DFT results

* Th at the Σ3 symmetric tilt boundary with (111) boundary plane and [1-10] tilt axis in fcc Ir, one solute atom per 0.77 nm²: r2SCAN (remark: not checked against measurements) FS segregation energy with the solute in its most stable site on either fracture surface, substitutional site in bulk Ir as zero (negative = bound) -4.38 eV
* initially bare Si(100), with buckled dimers (p(2×2)), then modified (added F: 13.5 per nm²), recoil ejection of SiF3 from the surface, kick along the outward normal to the group SiF3 as a whole, which has 1 Si-Si bond to the surface and whose Si lies 1.24 Å below the highest atom, 1.18 nm² cell at 0 K: r2SCAN+rVV10 on r2SCAN geometries (remark: the same calculation in r2SCAN missed its lab check on differences between elements' cohesive energies) unrelaxed binding energy of SiF3 (cost of removal as a neutral unit, all atoms fixed) 3.40 eV
* In-site-doped InAs (F-43m) with 2.8×10²⁰ Sn atoms per cm³ (1.56% of that sublattice), periodic array of neutral dopants, at the undoped r2SCAN+rVV10 lattice, no spin-orbit coupling: r2SCAN (remark: the same calculation in HSE06 missed its lab check; the sampled k-points may miss some valleys) absorption-edge blueshift for the pristine host with as many added electrons and a uniform compensating background 1.287 eV, optical effective mass for the same electron doping modelled by a uniform neutralising background instead of dopants 0.233 m₀, unscreened plasma energy Ep of the undoped host with an equal conduction-electron density on a uniform positive background 1.28 eV
* inward diffusion of N at the Si-terminated IrSi(011) surface, axes b < a < c, 1.3 N atoms/nm², from its most stable site on the surface to that up to 2.15 Å deep: BEEF-vdW + harmonic transition-state theory on rescaled rev-vdW-DF2 geometries and vibrations (remark: not checked against measurements; a whole plane shifted sideways, so it may depend on the slab's size) common logarithm of the first-order rate constant (s⁻¹) at 200 °C -8.4, common logarithm of the first-order rate constant (s⁻¹) at 300 °C -4.6, common logarithm of the first-order rate constant (s⁻¹) at 400 °C -2.0
* gallium nitride (GaN), F(i)-F(N) pair, charge +1: r2SCAN Bader charge on a single Ga atom at 2.1 Å from the defect centre 1.70 e, avg. Bader charge (2 Ga sites, 2.3 Å from defect center) 1.67 e, Bader charge on a single Ga atom at 2.5 Å from the defect centre 1.67 e, Bader charge on a single N atom at 3.0 Å from the defect centre -1.58 e, avg. Bader charge (3 N sites, 3.1 Å from defect center) -1.60 e, Bader charge on a single Ga atom at 3.2 Å from the defect centre 1.65 e
* tungsten (W) (No. 229), Pd replacing W at the coherent twin interface with (112) twin plane: RPBE on r2SCAN geometries (remark: not checked against measurements) E_seg at the site nearest the fault plane, negative for binding -0.423 eV, E_seg at the most stable site near the fault, negative for binding -0.678 eV
* gaseous [(InH3)2]⁻, doublet, rearranged, anion of: indium trihydride dimer: ωB97X-D3(BJ) ZPVE 0.930 eV, lowest normal-mode frequency (harmonic) 95 cm^-1, largest harmonic wavenumber 1729 cm^-1
* alpha-quartz silica (No. 154), Sn(Si)-B(Si) pair, charge 0, spin 1/2, about C1 symmetry, nucleus: Sn with 4 O at 1.90 to 1.97 Å, part of the defect, 1.97 Å from the atom with the most spin: HSE06 Voronoi spin population of the atom -0.001 electrons, local s-channel spin population (PAW-sphere projection) -0.004 electrons, l = 1 component of the spin population in the atom's PAW sphere -0.005 electrons, d-projected spin magnetization within the atom's PAW sphere 0.007 electrons, f-orbital spin population in the atom's PAW sphere 0.003 electrons
* wurtzite AlN co-doped with In (8.33% of cation sites) and Lu (8.33% of cation sites), stress-free, one quasi-random Al40In4Lu4N48 cell: PBEsol longitudinal bulk acoustic wave velocity along the c axis, open circuit 8.61 km/s
* a-InGaZnO4 (low density, 5.53 g/cc), Zn atom (neighbours O at 1.96, 1.96, 1.96, 2.06 and 2.50 Å; nearest metal Ga at 2.95 Å), defect-free, quenched sample 8: HSE06 ΔSCF on r2SCAN geometries (remark: not checked against measurements; a learned potential made the glass) Zn 2p core-level shift (CLS) from the mean Zn binding energy in the pristine film -0.32 eV
* S–Hf pair (neutral atoms, isolated), lowest electronic state found, the interaction energy over the bare nuclei's repulsion: scalar-relativistic r2SCAN (remark: not checked against measurements) screening function at r = 0.25 Å 0.161, screening function at r = 0.3 Å 0.123, screening function at r = 0.35 Å 0.0955, screening function at r = 0.4 Å 0.0757, screening function at r = 0.45 Å 0.0603, screening function at r = 0.5 Å 0.0480
* zinc-blende SiGe, F(i)-V(Ge) pair, an ordered alloy, charge -2, spin 1/2, about Cs symmetry, nucleus: Si with 1 F at 1.62 Å and 3 Si at 2.33 to 2.34 Å, part of the defect, 4.12 Å from the atom with the most spin: PBEsol on HSE06 geometries Voronoi spin population of the atom 0.003 electrons
* the aqueous half-reaction [Sb(OH)4(H2O)2]⁺ + 2 e⁻ ⇌ [Sb(OH)4]⁻ + 2 H2O: r2SCAN-D4/SMD//B3LYP-D4 with no outer waters and a literature proton hydration energy (remark: the same calculation in ωB97M-V/SMD missed its lab check; the method's mean absolute error on like measurements is 0.26 V) standard reduction potential vs. SHE 0.36 V
* non-crystalline In–Ga–Zn oxide with [In]:[Ga]:[Zn] = 2:3:1, O atom (bonded to 2 Ga and 1 Zn; 3.29 Å from the defect) at an O vacancy (charge 0; the missing O was bonded to 1 In and 2 Ga; nearest metals Ga at 1.4 Å, Ga at 1.7 Å, In at 2.3 Å, Ga at 3.5 Å and Zn at 3.6 Å): LAK on r2SCAN geometries (remark: such values missed their lab check; a learned potential made the glass; the sign means little, as η is near 1) ¹⁷O quadrupolar coupling constant C_Q -4.61 MHz
* rhodium (Rh) (No. 225), ledge along [011] on the (100)-oriented surface, unreconstructed, one layer high, from the vicinal (7 -1 1) surface with terraces 9.3 Å wide: r2SCAN+rVV10 on rescaled PBEsol geometries (remark: such dipoles came out smaller than the few measured ones) dipole moment per step-edge period μ_step (positive for a work function decrease) 0.112 D
* C_i at the Σ3 (111)[1-10] STGB in CsCl-type RuAl, one solute atom per 0.62 nm²: r2SCAN (remark: not checked against measurements) E_seg at the most stable site, relative to a bulk RuAl interstitial site (negative = bound) 0.41 eV